Computed values

Q: What does GGA-PBEsol give for ZrPt5Co2 in I4/mmm?
A: The formation energy per atom is -0.50 eV/atom.

Task: estimate the HSE06 hybrid DFT result for Cd1 La2 Mn1 O6 in R3 (57% unlike-species pairs, R3 ordering).
Answer: formation energy per atom -2.47 eV/atom

Q: What does GGA-PBEsol give for Al2 Ge1 Mn3 in Cmmm?
A: The formation energy per atom is -0.20 eV/atom.

Task: estimate the r²SCAN-L result for C2 Ga1 Ta3 in P63/mmc (remark: doubtful: it includes the strain energy of another functional's geometry).
Answer: formation energy per atom -0.61 eV/atom

Q: What does MACE-MPA-0 (machine-learned potential) give for Co1 Cu4 S7 Sn2 in C2 (remark: not the ground state)?
A: The formation energy per atom is -0.33 eV/atom.

Q: What does r2SCAN meta-GGA give for Sb1 Sc1 V1 in I4/mmm?
A: The formation energy per atom is -0.61 eV/atom.

Task: estimate the r2SCAN meta-GGA result for ordered ZrRu2Sn0.25Ge0.75 in Pm-3m.
Answer: formation energy per atom -0.66 eV/atom

Q: What does GGA-PBEsol give for ordered K0.5Li0.5Sn2I5 in I422?
A: The formation energy per atom is -0.87 eV/atom.